HSE06 hybrid DFT predicts that L12 TaRh3 has a DOS within ~0.4 eV of E_F of 0.364 states/eV per atom. WC gives Y3PtZn2 (space group P4/mmm, tetragonal) a DOS within ~0.4 eV of E_F of 0.662 states/eV per atom. M11-L predicts that Li2RuIrNi2Ga2 (space group P-4m2, tetragonal) (superlattice with a 1 + 1 repeat) has a DOS within ~0.4 eV of E_F of 0.463 states/eV per atom. r2SCAN meta-GGA gives Fe2CuCo2NiCdGa (space group Pmm2, orthorhombic) (superlattice with a 3 + 3 repeat) a DOS within ~0.4 eV of E_F of 0.511 states/eV per atom, a degree of spin polarisation around E_F of -38.52 % and a largest local magnetic moment (spin contribution) of 3.024 μ_B. LAK predicts that ScBi (space group P6_3/mmc, hexagonal) has a DOS within ~0.4 eV of E_F of 0.232 states/eV per atom. r2SCAN meta-GGA predicts that ζ-Nb4C3 has a DOS within ~0.4 eV of E_F of 0.319 states/eV per atom. r2SCAN meta-GGA gives Fe2CoPdNi4 (space group P4/mmm) (1 + 1 superlattice) a DOS within ~0.4 eV of E_F of 0.550 states/eV per atom, a degree of spin polarisation around E_F of -51.82 % and a largest local magnetic moment (spin contribution) of 3.174 μ_B. WC predicts that W6SnPb (space group Pm-3) (1 + 1 superlattice) has a DOS within ~0.4 eV of E_F of 0.552 states/eV per atom. r2SCAN+SOC gives HfZrNb4N2 (space group P4mm) (1 + 1 superlattice) a DOS within ~0.4 eV of E_F of 0.774 states/eV per atom. DFT (PBEsol) gives WMoRu2 (space group P4/mmm) a DOS within ~0.4 eV of E_F of 0.959 states/eV per atom. DFT (PBEsol) predicts that La2Pd4Sb2AsP (space group P-4m2) (1 + 1 superlattice) has a DOS within ~0.4 eV of E_F of 0.370 states/eV per atom. DFT (PBEsol) gives BaCo2Ga2 (space group I4/mmm) (remark: doubtful: the average over energy may be far from the value at the Fermi level itself, and can even change the other way) a DOS within ~0.4 eV of E_F of 0.789 states/eV per atom. r2SCAN-L predicts that ZrTaV2Ge2 (space group P4mm) has a DOS within ~0.4 eV of E_F of 0.481 states/eV per atom. r2SCAN meta-GGA predicts that TaNbCo4 (space group Pmma) (2 + 2 superlattice) has a DOS within ~0.4 eV of E_F of 1.387 states/eV per atom. LDA (VWN) predicts that Ni2CuAuSn8 (space group P4/mmm, tetragonal) (superlattice with a 1 + 1 repeat) has a DOS within ~0.4 eV of E_F of 0.443 states/eV per atom. rSCAN predicts that VPdPt (space group Pmmm, orthorhombic) (superlattice with a 1 + 1 repeat) has a DOS within ~0.4 eV of E_F of 0.740 states/eV per atom. DFT-LDA predicts that ScTiGe (space group P4/nmm, tetragonal) has a DOS within ~0.4 eV of E_F of 0.914 states/eV per atom. r2SCAN meta-GGA gives CrFe2Ru (space group I-4m2, tetragonal) (remark: doubtful) a DOS within ~0.4 eV of E_F of 0.888 states/eV per atom, a degree of spin polarisation around E_F of -37.34 % and a largest local magnetic moment (spin contribution) of 2.960 μ_B. r2SCAN meta-GGA gives BaTiS3 (space group Pm-3m, cubic) a DOS within ~0.4 eV of E_F of 0.217 states/eV per atom. r2SCAN meta-GGA gives Hf2GaB (space group R3m) a DOS within ~0.4 eV of E_F of 0.676 states/eV per atom. DFT (PBEsol) gives Cu6InSn (space group P4/mmm, tetragonal) (superlattice with a 1 + 1 repeat) a DOS within ~0.4 eV of E_F of 0.279 states/eV per atom. optB88-vdW predicts that Ca6Mg2CN (space group P4/mmm, tetragonal) (superlattice with a 1 + 1 repeat) has a DOS within ~0.4 eV of E_F of 0.883 states/eV per atom. rev-vdW-DF2 predicts that CVMo (space group P3m1, trigonal) (superlattice with a 3 + 3 repeat) has a DOS within ~0.4 eV of E_F of 0.561 states/eV per atom. vdW-DF2 predicts that LuScMn2Ru2Si4 (space group C222, orthorhombic) has a DOS within ~0.4 eV of E_F of 0.486 states/eV per atom, a degree of spin polarisation around E_F of -2.15 % and a largest local magnetic moment (spin contribution) of 2.528 μ_B. r2SCAN meta-GGA predicts that MnRhCoAl (space group F-43m, cubic) has a DOS within ~0.4 eV of E_F of 0.656 states/eV per atom, a degree of spin polarisation around E_F of 13.29 %, an arithmetic mean of the Voigt and Reuss shear moduli of 103.2 GPa, a VRH Young's modulus of 258.0 GPa, a single-crystal elastic constant C11 of 265.9 GPa and a single-crystal elastic constant C12 of 124.6 GPa. r2SCAN meta-GGA gives ordered Mo0.25W0.75 (space group Immm, orthorhombic) a DOS within ~0.4 eV of E_F of 0.466 states/eV per atom. rSCAN predicts that Sc3ZnN (space group Pm-3m, cubic) has a DOS within ~0.4 eV of E_F of 0.701 states/eV per atom. DFT (PBEsol) gives Y2RuZnC (space group P4/mmm) a DOS within ~0.4 eV of E_F of 0.385 states/eV per atom. DFT-LDA predicts that CaAu3Ga (space group I4mm) has a DOS within ~0.4 eV of E_F of 0.393 states/eV per atom. r2SCAN meta-GGA gives ordered LaZr0.5Ti0.5Si0.5Ge0.5 (space group P222, orthorhombic) (superlattice with a 2 + 2 repeat) a DOS within ~0.4 eV of E_F of 1.120 states/eV per atom. DFT-LDA gives Mn (space group Im-3m) a DOS within ~0.4 eV of E_F of 1.992 states/eV per atom. DFT-LDA predicts that ordered Mo0.5W0.5Si0.5Ge1.5 (space group Cm, monoclinic) (superlattice with a 2 + 2 repeat) has a DOS within ~0.4 eV of E_F of 0.229 states/eV per atom.